First-principles data

- hydroxylated α-cristobalite SiO₂(101) (single silanols, 4.9 OH/nm²), C atom (in C3H7O2V; bonded to 3 H and C; one of 2 alike) of the adsorbed product of the step O-VO(OiPr)2* + H → O-VO(OiPr)* + iPrOH (earlier: VO(OiPr)3 binds at O-H and loses OiPr as iPrOH), coverage 0.61 per nm²: r²SCAN ΔSCF on r²SCAN+rVV10 geometries (remark: not checked against measurements; the product may have lower forms) core-level C 1s binding-energy shift (relative to C bonded to 3 H and C in gaseous VO(OiPr)3) -0.37 eV, initial-state part of the C 1s shift (relative to C bonded to 3 H and C in gaseous VO(OiPr)3) 0.02 eV, final-state (screening) part of the C 1s shift (relative to C bonded to 3 H and C in gaseous VO(OiPr)3) -0.39 eV